Calculated properties

| Formula | System | Method | Remark | Result |
|---|---|---|---|---|
| gaseous Cu(nacnac)(CO)⁻ | doublet, anion of: carbonyl(N,N'-dimethyl-2,4-pentanediiminato)copper | ωB97X-D3(BJ) | more diffuse functions might bind the anion more; the ion is at best metastable | Hirshfeld partial charge on copper 0.25 e; Hirshfeld charge on the N,N'-dimethyl-2,4-pentanediiminato ligand -0.63 e; Hirshfeld (stockholder) charge of bound CO -0.61 e; Cu Hirshfeld spin population 0.20; Hirshfeld spin population on the N,N'-dimethyl-2,4-pentanediiminato ligand 0.06; unpaired spin population on the carbon monoxide ligand from Hirshfeld analysis 0.73 |
| gaseous Cu(acac)(OH2)⁻ | doublet, in loosely held pieces, anion of: (acetylacetonato)(aqua)copper | ωB97X-D3(BJ) | - | Hirshfeld partial charge on copper -0.24 e; Cu Hirshfeld spin population 0.86 |
| gaseous CuCl(PF3)⁺ | doublet, cation of: chloro(trifluorophosphine)copper | ωB97X-D3(BJ) | - | Hirshfeld partial charge on copper 0.56 e; Hirshfeld partial charge on chlorine 0.09 e; net Hirshfeld charge of the PF3 fragment 0.35 e; Cu Hirshfeld spin population 0.31; Cl Hirshfeld spin population 0.67; Hirshfeld spin population on the trifluorophosphine ligand 0.01 |
| gaseous CuBr2 | name: copper dibromide | ωB97X-D3(BJ) | - | Hirshfeld partial charge on copper 0.46 e; Hirshfeld charge q(Br) per atom -0.23 e; Cu Hirshfeld spin population 0.48; Hirshfeld atomic spin population of each Br 0.26 |
| gaseous Cu(NMe2)⁺ | doublet, cation of: (dimethylamido)copper | ωB97X-D3(BJ) | a structure keeps a stray imaginary mode | Hirshfeld partial charge on copper 0.68 e; sum of Hirshfeld atomic charges in the dimethylamido ligand 0.32 e; Cu Hirshfeld spin population 0.06; Hirshfeld spin density on the NMe2 ligand 0.93 |
| gaseous Cu(vtms)⁺ | singlet, rearranged, cation of: (vinyltrimethylsilane)copper | ωB97X-D3(BJ) | - | Hirshfeld partial charge on copper 0.59 e |
| gaseous Cu(acac)(N2)⁻ | doublet, anion of: (acetylacetonato)(dinitrogen)copper | ωB97X-D3(BJ) | the ion is at best metastable | Hirshfeld partial charge on copper 0.29 e; total Hirshfeld charge of the acac fragment -0.64 e; Hirshfeld charge on the dinitrogen ligand -0.65 e; Cu Hirshfeld spin population 0.13; Hirshfeld spin population on the acetylacetonato ligand 0.02; Hirshfeld spin population on the dinitrogen ligand 0.85 |
| gaseous CuEt | name: ethylcopper | ωB97X-D3(BJ) | - | Hirshfeld partial charge on copper 0.27 e; sum of Hirshfeld atomic charges over the CH2CH3 ligand -0.27 e |